Simulation summary

[r2SCAN on r2SCAN+rVV10 geometries] clean monoclinic HfO2(-111) slab, surface Hf atom (bonded to 6 O, and to F of the adsorbate; 1.2 Å below the adsorbate-free surface's top heavy atom) beside reacted hexafluoroacetylacetone (enol) (split into C5HF6O2 (on Hf) and H (on O)), surface coverage 0.76 nm⁻² (remark: other products may be lower): Hf Bader charge (ground state) = 2.65 e, Bader charge on Hf in the core-hole state, including the charge of the hole = 2.78 e